Ir(111), with a quarter layer of O in fcc hollows (2×2), surface Ir atom (bonded to 9 Ir, and to Cl of the adsorbate; 1.2 Å below the adsorbate-free surface's top heavy atom) beside intact adsorbed MoOCl4, coverage 0.98 per nm²; PBEsol ΔSCF on r2SCAN+rVV10 geometries (remark: its lab check passed, but had no case like this; at best metastable, as a reacted form is lower); EB(Ir 4f7/2) (EF = 0, calibrated to one experimental line) 60.45 eV; ΔEB(Ir 4f7/2) relative to the substrate line -0.36 eV